Computed values

Ni₄S in I4̄2m (cell parameters taken from Pd₄S) was studied in GGA-PBEsol, where its mean NN distance equals 2.221 Å and its Ni-site bond length averaged over the 2 nearest neighbours equals 2.345 Å.

PdPtSn2S6 in Cm was studied in r²SCAN+rVV10, where its hole effective mass mh* harmonically averaged over directions equals 1.135 mₑ.

Al₄NiCo₂ in R3̄m was studied in r²SCAN, where its heat of formation equals -0.49 eV atom⁻¹.

Bi₂Sr₅OTe in P4/mmm was studied in PBEsol+D3(BJ) (remark: doubtful: it includes the strain energy of another functional's geometry), where its heat of formation equals -1.59 eV atom⁻¹.